Q: What does r2SCAN+rVV10 give for C13H14N4S in Pc?
A: The average Bader volume per C atom is 9.9 Å³, the average Bader volume per H atom is 5.9 Å³, the average Bader volume per N atom is 15.1 Å³ and the average Bader volume per S atom is 29.6 Å³.

Q: What does r2SCAN give for NbPdPt6 in Fmmm?
A: The ρλ along the worst axis is 19.0 ×10⁻¹⁶ Ω m².

Q: What does r2SCAN give for FeNi2 in C2/m?
A: The formation energy is -0.06 eV/atom.

Task: estimate the r2SCAN result for Rb4PbO4 in P-1.
Answer: average net Bader charge per Rb atom 0.83 e, average net Bader charge per Pb atom 1.77 e and average net Bader charge per O atom -1.27 e